First-principles data

r2SCAN gives Mn4Rh3Pt (P4/mmm) a cell volume per atom of 13.9 Å3/atom.

PBEsol predicts that tetragonal Nb$_4$MoAs$_4$ (I4/m, No. 87) has a G-modulus of 75 GPa and a modulus of elasticity of 188 GPa.

r2SCAN+rVV10 predicts that orthorhombic Fe$_2$ZrS$_7$ (Amm2, No. 38) has a total magnetic moment per atom of 0.00 μB/atom.

r2SCAN gives monoclinic Mn$_4$N$_3$ (C2/m, No. 12) a cell volume per atom of 10.2 Å3/atom.